First-principles data

HSE06 predicts that Al on Si's site next to a vacancy of Si in diamond cubic Si (Fd-3m) (charge 0, spin 1/2, about C2h symmetry, nucleus: Si with 4 Si at 2.36 to 2.39 Å, 4.0 Å from the atom with the most spin, mean of 2 alike) (remark: sensitive to the k-mesh; the isotropic part lacks core polarization) has a principal ²⁹Si hyperfine value (smallest in size) of -4.77 MHz, a principal ²⁹Si hyperfine value (middle in size) of -4.85 MHz and a principal ²⁹Si hyperfine value (largest in size) of -10.4 MHz.
ωB97M-V/SMD//B3LYP-D4 predicts that the aqueous cleavage of the Si-Si bond of Si(OSiH3)(SiH3)(OH)-SiH3 (a cluster model of silicon with oxygen) by OH⁻ (microsolvated by 3 extra waters, 1 mol/L etchant, associative route) (remark: this method missed its lab check) has a Gibbs energy of the reactant complex relative to the separated reactants (25 °C) of -18.8 kJ/mol, a Gibbs energy of the first transition state relative to the separated reactants (Si-O forms and H transfer, 25 °C) of 31.7 kJ/mol, a Gibbs energy of the first intermediate relative to the separated reactants (adduct, 25 °C) of -0.2 kJ/mol, a Gibbs energy of the second transition state relative to the separated reactants (Si-Si breaks, 25 °C) of 0.3 kJ/mol, a Gibbs energy of the second intermediate relative to the separated reactants (with the bond broken and a new group on the center, 25 °C) of -24.2 kJ/mol and a Gibbs energy of the third transition state relative to the separated reactants (H transfer, 25 °C) of -18.4 kJ/mol.
ωB97M-V//ωB97X-D3(BJ) gives the gas-phase dissociation NEt → H2CN + CH3 (parent molecule: ethylnitrene) (remark: not checked against measurements) a bond dissociation energy at 0 K of 0.97 eV.
DD-PBE0 on r2SCAN+rVV10 geometries predicts that a rutile TiO₂ supercell (8 formula units) containing 1 oxygen vacancy and 2 Y substituting for Ti (most stable configuration found, (110)-oriented film, -2% in-plane biaxial strain, P1 symmetry) (remark: not checked against measurements; for one orientation of the dopants) has a theoretical band gap of 4.47 eV.
HSE06 predicts that HfO₂:Gd (Pca2₁, 6.25% cation-site substitution, 1.56% of O sites vacant for charge balance) (zero stress, single Hf₃₀Gd₂O₆₃ SQS, single domain, axis 1 ∥ long axis, axis 3 ∥ P (fluorite reference)) (remark: not checked against measurements) has an elastic constant C11 of 354 GPa, an elastic constant C22 of 398 GPa, an elastic constant C33 of 395 GPa, an elastic constant C23 of 128 GPa, an elastic constant C13 of 104 GPa and an elastic constant C12 of 138 GPa.
r²SCAN predicts that an O atom (bonded to 3 In and 1 Zn; 3.32 Å from the defect) at an O vacancy holding one H (charge +1; as H on metal; the missing O was bonded to 2 In and 2 Zn; nearest metals Zn at 2.0 Å, In at 2.1 Å, In at 2.4 Å, Zn at 2.6 Å and Zn at 3.1 Å) in amorphous oxide with a metal composition of In:Ga:Zn = 3:1:1 (remark: not checked against measurements; a learned potential made the glass; without the cell's charged background, about 0.2 eV higher per unit of positive charge; with the core hole its sign may differ) has an initial-state O 1s binding-energy shift (relative to its element's mean in the defect-free film) of -0.14 eV and an initial-state O 1s binding-energy shift (relative to the same atom without the defect) of 0.05 eV.
RPBE on r2SCAN geometries predicts that La at an Ta site in a-Ta₅₀Si₂₀N₃₀ (site-averaged) (remark: not checked against measurements; a learned potential made the glass; some hops end in hardly any well; only 1 site gave a value; sites were chosen for an easy hop of the host's atom) has a barrier to hop into a neighbouring Ta vacancy of 1.04 eV and an activation energy of the vacancy hop relative to Ta's own (barrier difference less binding) of -1.64 eV.
r2SCAN+rVV10 gives a zero-bias MIM junction of FE ZrO₂(001) (Pca2_1) with W(110) on both sides (8 cation monolayers, bcc tungsten epitaxially strained to the film, atomically sharp interfaces, single domain, P measured from cubic fluorite) (remark: not checked against measurements) an out-of-plane electric field in the film (negative if it opposes the polarization) of 0.7 MV/cm.
LAK on r2SCAN geometries gives an O atom (bonded to 2 In, 1 Ga and 1 Zn; 2.59 Å from the defect) at interstitial H (charge +1; as a hydroxyl; nearest metals Zn at 2.2 Å, Zn at 2.3 Å, In at 2.7 Å, In at 2.7 Å and In at 2.8 Å) in amorphous oxide with a metal composition of In:Ga:Zn = 4:1:1 (remark: such values missed their lab check; a learned potential made the glass; includes a lasting rearrangement of the glass) a quadrupole coupling C_Q of ¹⁷O of 2.17 MHz.
B3LYP-D4/C-PCM with no outer waters predicts that the water-solvated [Co(HO₂)(OH)(H₂O)₄] complex (octahedral, quartet, ligand bound by 1 O, protonated at O; ligand, in any protonation state: peroxide) has a highest harmonic wavenumber of 3833 cm-1.
r2SCAN+rVV10 gives regular Hf–O bond near the interface between amorphous InGaZn₄O₇ and amorphous HfO₂ on top of it (1.7 Å into the amorphous HfO2 from interface 2, total charge 0, reaction: among the atoms of Hf-O + HF, a step that breaks In-F, Zn-F, Hf-O, Hf-O and O-H and forms Zn-O, O-H, Hf-F and Hf-F) (remark: one path at one site in one model; a more direct path may be much lower; may include a change elsewhere in the stack; not checked against measurements) a forward barrier of 1.92 eV and a reverse barrier of 0.95 eV.
r²SCAN gives a Ga atom (bonded to 4 O; 3.32 Å from the defect) at an O vacancy holding one H (charge +1; as H on metal; the missing O was bonded to 2 Ga and 2 Zn; nearest metals Ga at 1.8 Å, Zn at 2.1 Å, Ga at 2.4 Å, Zn at 2.6 Å and Ga at 3.4 Å) in a-GaZnO (Ga:Zn = 2:1) (remark: such values missed their lab check; a learned potential made the glass) a quadrupole coupling C_Q of ⁷¹Ga of 6.4 MHz and a field-gradient asymmetry η of 0.61.
HSE06 (relaxed in HSE06) predicts that O interstitial in an amorphous In-Zn mixed oxide (In:Zn = 1:2 by moles of metal) (at a site where it rests at charge 0 as a peroxide ion, with O bonded to Zn at 2.05 Å, Zn at 2.05 Å, Zn at 2.09 Å, and O bonded to Zn at 2.04 Å, In at 2.19 Å, Fermi level at the conduction band minimum, against ½O2) (remark: a learned potential made the glass; not checked against measurements, and a related check on crystals missed; one site in one model) has a formation energy (charge 0) of 0.78 eV and a formation energy (charge -2) of -0.53 eV.
scalar-relativistic r2SCAN predicts that a free pair of neutral phosphorus and xenon atoms (energetically lowest electronic state obtained) has a highest occupied orbital energy (2 Å apart) of -4.02 eV, a highest occupied orbital energy (2.2 Å apart) of -4.10 eV, a highest occupied orbital energy (2.4 Å apart) of -4.18 eV, a highest occupied orbital energy (2.6 Å apart) of -4.42 eV, a highest occupied orbital energy (2.8 Å apart) of -5.04 eV and a highest occupied orbital energy (3 Å apart) of -5.54 eV.
r2SCAN+rVV10 with HSE06 band edges predicts that W at the B position (WB) in hexagonal BN (remark: spin-orbit coupling matters here, and is left out; less sure for a partly filled d or f shell; an unsure finite-size correction; the host's gap may be too narrow) has a transition level above valence band (+2/+1) of 1.04 eV and a transition level below conduction band (+2/+1) of 4.48 eV.
PBE0-D3(BJ) predicts that the gas-phase reaction Mn(guan)2 → Mn(guan) + guan (guan: N,N'-diisopropyl-2-dimethylamidoguanidinato) has a shortest Mn-N distance to the leaving ligand in the reactant of 2.108 Å, a longest Mn-N distance to the leaving ligand in the reactant of 2.111 Å, a total Wiberg-Mayer bond order to the leaving ligand of 0.63, a Bader charge on the leaving ligand in the reactant of -0.70 e and an electronic dissociation energy to unrelaxed fragments of 451 kJ/mol.
r²SCAN predicts that an In atom (bonded to 5 O; 2.76 Å from the defect) at interstitial H (charge +1; as a hydroxyl; nearest metals Zn at 2.3 Å, Zn at 2.5 Å, In at 2.5 Å, In at 2.6 Å and In at 2.8 Å) in amorphous form of InGaZnO₄ (remark: not checked against measurements; a learned potential made the glass; without the cell's charged background, about 0.2 eV higher per unit of positive charge; with the core hole its sign may differ) has an initial-state In 1s binding-energy shift (relative to its element's mean in the defect-free film) of 0.24 eV and an initial-state In 1s binding-energy shift (relative to the same atom without the defect) of 0.17 eV.
HSE06 on r2SCAN+rVV10 geometries predicts that a t-HfO₂ (110) slab in vacuum (P42/nmc, 4 cation layers) (top and bottom surfaces each with 2 H₂O added per 26 Å², Miller indices of the 3.6 × 3.6 × 5.2 Å cell) (remark: not checked against measurements; sensitive to the arrangement of H; the k-mesh can miss a band edge) has an ionisation energy (mean of both faces) of 6.60 eV, an electron affinity (mean of both faces) of 0.71 eV and a theoretical band gap (counting any surface states) of 5.88 eV.
a collision-limit estimate on r2SCAN-D4//PBE0-D3(BJ) gives the gas-phase reaction SiF3(hfac) → SiF3 + hfac (hfac: hexafluoroacetylacetonato) (remark: not checked against measurements) a log10 of an upper bound on the high-pressure rate constant in s⁻¹ (200 °C) of -27.1, a log10 of an upper bound on the high-pressure rate constant in s⁻¹ (300 °C) of -18.7 and a log10 of an upper bound on the high-pressure rate constant in s⁻¹ (400 °C) of -12.8.
r2SCAN+rVV10 gives the reaction H* + H* → H2(g) (recombinative desorption) at neighbouring atoms of two dimers in one row (Ge-H and Ge-H) on strained Si₀.₅Ge₀.₅(001)-(2×1):H, lattice-matched in plane to Si (strain −2.0%) (periodic surface cell, 2.36 nm²) (remark: one random arrangement of the alloy) a zero-point correction to the reaction energy (to the separated products) of -0.14 eV.
HSE06 on r2SCAN+rVV10 geometries predicts that monoclinic HfO₂ of space group P21/c doped with Sc at a 12.5% cation-site fraction and F at a 6.25% anion-site fraction (fully relaxed, single Hf₂₈Sc₄O₆₀F₄ SQS) (remark: not checked against measurements) has an energy relative to the polar Pca21 phase of -69.4 meV per formula unit.
r2SCAN with HSE06 band edges predicts that interstitial As in zinc-blende GaP (F-43m) (remark: a lower state may be missing; the guest may have taken a host atom's site) has a transition level above valence band (+1/0) of 0.90 eV and a transition level below conduction band (+1/0) of 1.36 eV.
rev-vdW-DF2 predicts that NH₂NH coadsorbed with acac on Ru(0001) (acac preadsorbed at 1.9 nm⁻²) (1.59 nm² cell, acac: acetylacetonate) has a shortest bond from adsorbate N to surface Ru of 2.10 Å, a longest N-H bond length within the adsorbate of 1.04 Å and a N-N bond length within the adsorbate of 1.45 Å.
HSE06 predicts that interstitial H in amorphous In-Zn oxide (In:Zn = 2:1) (mean over 8 sites with 1 In + 1 Zn around the site, Fermi level at the conduction band minimum, against ½H2) (remark: a learned potential made the glass; not checked against measurements; some of its traps are shallow in r2SCAN, and may ionise in a larger cell) has a formation energy (charge -1, counting only the hydride at -1) of 1.45 eV.
PBEsol gives tetragonal P42/nmc ZrO₂ with Ba substituting 3.12% of the cation sites and charge-compensating vacancies on 1.56% of the O sites (on a (111) polar-phase template at +2% epitaxial strain, in its own energetically favored orientation, one Zr₃₁BaO₆₃ quasirandom configuration) (remark: not checked against measurements; the tetragonal cell is distorted, and is tetragonal only on average) a shortest edge of the pseudocubic cell of 5.121 Å, a middle edge of the pseudocubic cell of 5.144 Å and a longest edge of the pseudocubic cell of 5.217 Å.
rev-vdW-DF2 gives CHCHC* dissociation into CHC* and CH* on the N/Ti-terminated TiN(100) surface (remark: this method missed its lab check) an activation barrier from the adsorbed reactant of 1.78 eV.
PBEsol + Landauer transport predicts that P segregated to the Σ11 (113)[11̄0] symmetric tilt GB in face-centred cubic Rh (interstitial solute, 8.35×10¹⁴ atoms/cm²) (remark: the same calculation in r2SCAN missed its lab check on pure metals' clean boundaries; the solute changed the boundary's structure; may not be converged) has a specific resistance added to the clean boundary's of 0.309 fΩ m², a specific resistance of 0.511 fΩ m², a mean electron reflection probability of 54.4 % and a Landauer conductance per area of 1.066 ×10¹⁵ S/m².
rev-vdW-DF2//r2SCAN+rVV10 predicts that the reaction O-H* + Hf(NMe2)4 → O-Hf(NMe2)3* + HNMe2 (Hf(NMe2)4 = tetrakis(dimethylamido)hafnium) at a full inhibitor layer of butanal (bound by butanal + H* → C4H9O*; 3.0 per nm²), less one molecule per cell, on hydroxylated monoclinic ZrO₂ (1̄11) surface with a bridging OH density of 4.5 nm⁻² (simulation cell cross-section 1.33 nm²) (remark: not checked against measurements; the separated products may be too high) has a reaction energy (from the separated reactants to the separated products) of -1.90 eV.
r2SCAN-D4//ωB97X-D3(BJ) gives the gas-phase ion-pair formation e⁻ + Htfac → CF3C(OH)CHC(O)CH2⁺ (rearranged) + H⁻ + e⁻ (parent molecule: trifluoroacetylacetone (enol)) (remark: not checked against measurements) a thermochemical threshold energy at 0 K of 11.49 eV.
r²SCAN gives a free-standing 3.14 nm thick (100) film of IrAl (Pm-3m) (21 atomic layers, both faces Al-terminated, 300 K, current along [010], by projection on atomic spheres) (remark: magnetic here, unlike the bulk, perhaps spuriously) a share of the ballistic conductance (layer 1 from the top, Al) of 3.0 %, a share of the ballistic conductance (layer 2 from the top, Ir) of 10.3 %, a share of the ballistic conductance (layer 3 from the top, Al) of 0.4 %, a share of the ballistic conductance (layer 4 from the top, Ir) of 8.4 %, a share of the ballistic conductance (layer 5 from the top, Al) of 0.4 % and a share of the ballistic conductance (layer 6 from the top, Ir) of 9.0 %.
r2SCAN on PBEsol geometries gives disorder due to antisite defects in WSi₂ (I4/mmm) (degree of long-range order η = 0.50, 1 for perfect order, 0 for a random alloy) (remark: the lattice partly rebuilt itself on relaxing; a cell changed shape, which a film might not allow) a rough share of the projected density of states at the Fermi level (on W) of 79 % and a rough share of the projected density of states at the Fermi level (on Si) of 21 %.
harmonic transition-state theory on optB88-vdW//rev-vdW-DF2 gives NH_ads + O_ads -> OH_ads + N_ads on NiSi₂(111) (Si-terminated) (remark: the same calculation in rev-vdW-DF2 missed its lab check on barriers; a lower minimum than the products' lies just after the saddle) a log10 of the backward rate constant in s⁻¹ (300 °C, per site at unit coverages) of 12.0.